According to HSE06 on r²SCAN+rVV10 geometries, polar orthorhombic (Pca21) HfO2 with Se on 3.12% of the anion sites (unstressed, Hf32O62Se2 simulation cell, uniform polarization switching through a tetragonal intermediate structure) (remark: not checked against measurements; the tetragonal structure is distorted) has a polarization switching barrier of 91.0 meV per formula unit.
At the DFT-LDA level, polar orthorhombic ZrO2 (space group 29) with cation-site Lu at 6.25% and compensating O vacancies on 1.56% of the O sublattice (coherent with the (001) plane of the polar phase at -2% biaxial strain, in its own most stable orientation, one SQS supercell (Zr30Lu2O63)) (remark: not checked against measurements) shows a film energy relative to the polar orthorhombic phase (Pca2_1) film of -25.6 meV per formula unit.
According to r²SCAN, the point defect F_i in luzonite Ga0.75Al0.25As (#215) (chemically ordered alloy) has a net atomic charge of F from Bader analysis, defect charge state +1 of -0.86 e and a net atomic charge of F from Bader analysis, defect charge state -1 of -0.93 e.
At the r²SCAN level, GaSb (space group F-43m) doped with 5.5×10²⁰ cm⁻³ Pb occupying 3.12% of the Ga sublattice (periodically repeated neutral impurities, r2SCAN+rVV10 lattice of the pure host) (remark: not checked against measurements) shows a calculated lattice-strain contribution to the doping-induced band gap change of -0.098 eV.